First-principles data

Task: estimate the revPBE result for the Ba-Al compound BaAl₄ (I4/mmm).
Answer: calculated band gap Eg 0.00 eV

Q: What does HSE06 give for ordered Hg₀.₅Zn₀.₅Se₀.₅Te₀.₅ (R3m) (biaxial ε∥ = -2%, (10-10) plane)?
A: The calculated band gap Eg is 0.56 eV.

Q: What does GW (G₀W₀@PBE) give for tetragonal TiPbO₃ (biaxial ε∥ = +2.4%, (100) plane)?
A: The calculated band gap Eg is 3.29 eV.

Task: estimate the PBEsol result for phenacite-type Ge₃N₄ ((0001) plane strained biaxially by -1.5%, remaining dimensions unchanged).
Answer: calculated band gap Eg 2.05 eV

Q: What does LDA give for In₆N₂As₃Sb (P3m1) ([11-20] axis strained uniaxially by -1%)?
A: The calculated band gap Eg is 0.00 eV.

Task: estimate the PBE0@PBE result for the hafnium tin oxide HfSn₃O₈ (C222) (biaxial ε∥ = -1.5%, (001) plane).
Answer: calculated band gap Eg 5.04 eV

Task: estimate the HSE06@PBE result for ZnBaAsF (P4/nmm) ([100] axis strained uniaxially by -2.4%).
Answer: calculated band gap Eg 0.92 eV

Task: estimate the revPBE result for the lanthanum hafnium tantalum oxide LaHf₂TaO₈ (I-4) (at the lattice parameters of LuHf₂TaO₈).
Answer: calculated band gap Eg 3.88 eV

Measurements on unstrained HfSe2 (P-3m1) find a band gap of 1.13 eV.
Q: What does PBE0 give for 1T-HfSe2 (P-3m1) (+1.2% shear strain between [11-20] and [0001])?
A: The calculated band gap Eg is 1.61 eV.

In experiments on Mg0.5Zn0.5O (alloy), the band gap is 4.5 eV (film, metastable solid solution).
Task: estimate the GW (G₀W₀@PBE) result for ordered Mg₀.₅Zn₀.₅O (P3m1) (biaxial ε∥ = +1%, (0001) plane).
Answer: calculated band gap Eg 3.08 eV

Q: What does HSE06 give for GaAl2PAs2 (Cm) (-2.25% biaxial strain in the (001) plane, other dimensions held)?
A: The calculated band gap Eg is 1.91 eV.

In experiments on NbN (phase not stated), the band gap is 0 eV (a metal, no gap).
Task: estimate the PBEsol result for anti-NiAs-type NbN (P63/mmc (form 2) before relaxation).
Answer: calculated band gap Eg 0.00 eV

Task: estimate the r2SCAN result for HfW2N3 (P2/m) (on the lattice of HfNb2N3).
Answer: calculated band gap Eg 0.00 eV

Q: What does PBE give for the hafnium tantalum niobium nitride HfTaNb₂N₄ (C2/m) ([100] axis strained uniaxially by -2%)?
A: The calculated band gap Eg is 0.00 eV.

Task: estimate the GFN1-xTB (tight binding) result for the niobium tungsten molybdenum sulfide NbWMo₂S₈ (Pmm2) ((010) plane strained biaxially by -3%, remaining dimensions unchanged) (remark: doubtful: it relaxed to a cell whose proportions differ from the given one's by over 8%).
Answer: calculated band gap Eg 0.00 eV

Q: What does PBEsol give for the cadmium zinc scandium oxide CdZn₂Sc₂O₆ (R3m)?
A: The calculated band gap Eg is 1.39 eV.